Simulation summary

| Crystal | Case | Functional | Remark | Result |
|---|---|---|---|---|
| Ru(0001)-supported Mn2 cluster | lowest form found, unreacted with the surface | r2SCAN+rVV10 | this method missed its lab check | island binding energy per atom with respect to well-separated adatoms (> 0 if bound) 0.00 eV; detachment energy of one atom to an isolated adatom 0.00 eV; E_bind per atom, free-atom reference (positive = stable) 3.65 eV |
| copper cluster (n = 6) on a bare TaN(100) substrate in the distorted cubic phase | lowest form found, unreacted with the surface | RPBE | the same calculation in r2SCAN+rVV10 missed its lab check; a soft, vacancy-free slab, unlike the real crystal | island binding energy per atom with respect to well-separated adatoms (> 0 if bound) 0.58 eV; detachment energy of one atom to an isolated adatom 0.81 eV; E_f/atom, referenced to the bulk metal 0.74 eV; E_bind per atom, free-atom reference (positive = stable) 2.30 eV; fragmentation energy into adsorbed clusters of 4 and 2 atoms 0.98 eV; fragmentation energy into adsorbed clusters of 3 and 3 atoms 1.22 eV |
| Ag_5 on O-terminated TiN(111), O filling every site of the next N layer | lowest form found, unreacted with the surface | RPBE | the same calculation in r2SCAN+rVV10 missed its lab check; a cluster changed between flat and heaped in this method; the flat form may be barely stable, or a saddle; an idealized termination; the flat form isn't level | island binding energy per atom with respect to well-separated adatoms (> 0 if bound) 0.75 eV; detachment energy of one atom to an isolated adatom 1.38 eV; E_f/atom, referenced to the bulk metal 0.74 eV; E_bind per atom, free-atom reference (positive = stable) 1.28 eV; fragmentation energy into adsorbed clusters of 3 and 2 atoms 1.04 eV |
| Al_2/β-Si₃N₄(0001) (bare surface) | lowest form found, unreacted with the surface | rev-vdW-DF2 | the same calculation in r2SCAN+rVV10 missed its lab check; the surface is metastable, as it has a lower form | island binding energy per atom with respect to well-separated adatoms (> 0 if bound) -0.34 eV; detachment energy of one atom to an isolated adatom -0.68 eV; E_f/atom, referenced to the bulk metal -0.80 eV; E_bind per atom, free-atom reference (positive = stable) 4.15 eV |
| a 4-atom Ir cluster on monolayer WSe2 | lowest form found, unreacted with the surface | rev-vdW-DF2 | the same calculation in r2SCAN+rVV10 missed its lab check | island binding energy per atom with respect to well-separated adatoms (> 0 if bound) 1.52 eV; detachment energy of one atom to an isolated adatom 2.43 eV; E_f/atom, referenced to the bulk metal 3.35 eV; E_bind per atom, free-atom reference (positive = stable) 4.36 eV |
| Ta_4 on the (101) surface of α-cristobalite SiO₂ bearing 4.9 F atoms per nm² | lowest form found, unreacted with the surface | r2SCAN+rVV10 | this method missed its lab check; rests on an intact structure that is metastable against reacting with the surface | island binding energy per atom with respect to well-separated adatoms (> 0 if bound) 4.29 eV; detachment energy of one atom to an isolated adatom 5.98 eV; E_f/atom, referenced to the bulk metal 3.79 eV; E_bind per atom, free-atom reference (positive = stable) 4.51 eV; fragmentation energy into adsorbed clusters of 2 and 2 atoms 6.07 eV |
| W2 cluster adsorbed on Si(110) with 1 ML H (H to top Si atom ratio of 1:1) | lowest form found, including any reaction with the surface | rev-vdW-DF2 | the same calculation in r2SCAN+rVV10 missed its lab check; it reacts with the surface, and a lower structure may well be missing | island binding energy per atom with respect to well-separated adatoms (> 0 if bound) 0.28 eV; E_f/atom, referenced to the bulk metal 3.09 eV; E_bind per atom, free-atom reference (positive = stable) 5.64 eV |
| Co(0001)-supported Pt4 cluster | lowest form found, unreacted with the surface | r2SCAN+rVV10 | this method missed its lab check; a larger cell may hold a lower, longer shape; a cluster changed between flat and heaped in this method | island binding energy per atom with respect to well-separated adatoms (> 0 if bound) 0.38 eV; detachment energy of one atom to an isolated adatom 0.45 eV; E_f/atom, referenced to the bulk metal 0.36 eV; E_bind per atom, free-atom reference (positive = stable) 5.75 eV; fragmentation energy into adsorbed clusters of 2 and 2 atoms 0.79 eV |
| a 5-atom Cu cluster on bare monoclinic ZrO2(-111) | lowest form found, unreacted with the surface | GGA-PBEsol | the same calculation in r2SCAN+rVV10 missed its lab check | island binding energy per atom with respect to well-separated adatoms (> 0 if bound) 1.30 eV; detachment energy of one atom to an isolated adatom 1.54 eV; E_f/atom, referenced to the bulk metal 1.33 eV; E_bind per atom, free-atom reference (positive = stable) 2.74 eV; fragmentation energy into adsorbed clusters of 3 and 2 atoms 1.61 eV |
| Au3 cluster adsorbed on monolayer MoS₂ | lowest form found, unreacted with the surface | r2SCAN+rVV10 | this method missed its lab check | island binding energy per atom with respect to well-separated adatoms (> 0 if bound) 1.06 eV; detachment energy of one atom to an isolated adatom 1.25 eV; E_f/atom, referenced to the bulk metal 1.72 eV; E_bind per atom, free-atom reference (positive = stable) 2.10 eV |
| Ni2 cluster adsorbed on monolayer WS₂ | lowest form found, unreacted with the surface | HSE06+D3(BJ)//r2SCAN+rVV10 | the same calculation in r2SCAN+rVV10 missed its lab check; the program warned about an electronic state | island binding energy per atom with respect to well-separated adatoms (> 0 if bound) 0.02 eV; detachment energy of one atom to an isolated adatom 0.03 eV; E_bind per atom, free-atom reference (positive = stable) 2.22 eV |
| Ir(111)-supported Ru3 cluster | lowest form found, unreacted with the surface | GGA-PBEsol | the same calculation in r2SCAN+rVV10 missed its lab check; its magnetic state differs between methods | island binding energy per atom with respect to well-separated adatoms (> 0 if bound) 0.64 eV; detachment energy of one atom to an isolated adatom 1.12 eV; E_f/atom, referenced to the bulk metal 1.45 eV; E_bind per atom, free-atom reference (positive = stable) 6.31 eV |